Calculated properties

1. gas-phase dissociative electron attachment e⁻ + [AlMe2Cl]2 → AlMe2Cl⁻ + AlMe2Cl: CCSD(T)//ωB97X-D3(BJ) (remark: not checked against measurements) thermochemical threshold energy at 0 K 0.95 eV